Computed values

With WC, we obtain for a two-dimensional crystal of GaAsP2 (-0.75% uniaxial strain along the shortest lattice vector) (remark: doubtful) an ionization potential of 5.4 eV.

Calculations on a two-dimensional crystal of Bi2Te2S (+1.2% uniaxial strain along the shortest lattice vector) with DFT-HSE06 yield an ionization potential of 6.0 eV.

Calculations on a two-dimensional crystal of MnNiCl4 with DFT-HSE06 yield an ionization potential of 7.5 eV.

With PBE+SOC, we obtain for a sheet of SnSSe (+3% biaxial strain in its plane) (remark: doubtful) an ionization potential of 6.2 eV.

With DFT-PBE, we obtain for a two-dimensional crystal of SnPbF8 an ionization potential of 10.3 eV.

Calculations on a sheet of AgBiCl4 with DFT-PBE yield an ionization potential of 6.6 eV.

With AM05, we obtain for a two-dimensional crystal of InSe (under an in-plane biaxial strain of +0.5%) an ionization potential of 5.8 eV.

Calculations on a sheet of WSSe with DFT (LDA) (remark: doubtful) yield an ionization potential of 6.0 eV.

With DFT-r2SCAN, we obtain for a two-dimensional crystal of GeTe an ionization potential of 4.3 eV.

With DFT-PBEsol, we obtain for a two-dimensional crystal of PtSe2 an ionization potential of 5.7 eV.

With DFT-PBE, we obtain for a two-dimensional crystal of GeSSe (in the SnSSe lattice) (remark: doubtful) an ionization potential of 6.3 eV.

With LAK, we obtain for a two-dimensional crystal of GeBi2Te4 an ionization potential of 5.3 eV.

Calculations on a two-dimensional crystal of ordered In0.75Ga0.25Te (in the In3GaSe4 lattice) with DFT-PBE (remark: doubtful) yield an ionization potential of 4.8 eV.

With DFT-PBE, we obtain for a two-dimensional crystal of GaS (under an in-plane biaxial strain of +3%) an ionization potential of 6.0 eV.

Calculations on a two-dimensional crystal of AlB3N2P2 (under an in-plane biaxial strain of +3%) with SCAN (remark: doubtful) yield an ionization potential of 5.9 eV.

Calculations on a two-dimensional crystal of PbBr2 with BLYP yield an ionization potential of 6.7 eV.

With DFT-r2SCAN, we obtain for a two-dimensional crystal of HfW2S3Se3 (under an in-plane biaxial strain of +1.5%) (remark: doubtful) an ionization potential of 5.9 eV.

Calculations on a two-dimensional crystal of CdBr2 with DFT-r2SCAN yield an ionization potential of 7.6 eV.

With PBE0@PBE, we obtain for a two-dimensional crystal of PbCl2 an ionization potential of 8.3 eV.

Calculations on a two-dimensional crystal of BiSbTe3 with DFT (LDA) yield an ionization potential of 5.3 eV.

With HSE06@PBE, we obtain for a sheet of WS2 (+3.2% uniaxial strain in its plane, at right angles to a shortest lattice vector) an ionization potential of 5.9 eV.

With DFT-PBEsol, we obtain for a two-dimensional crystal of VReS4 an ionization potential of 5.7 eV.

Calculations on a two-dimensional crystal of TiZr2S6 (ΔL/L0 = +2.4% along the in-plane direction orthogonal to a shortest lattice vector, other dimensions clamped) with DFT-r2SCAN yield an ionization potential of 6.5 eV.

With DFT-PBE, we obtain for a two-dimensional crystal of GeBiSbTe4 (under an in-plane biaxial strain of +2%) (remark: doubtful: the k-points may have missed a band edge, or a crossing of bands) an ionization potential of 5.3 eV.